Calculated properties

Hf2Ir2Al (Immm, no. 71), 193Ir Mössbauer spectrum by r2SCAN → Ir isomer shift relative to Ir metal 1.42 mm/s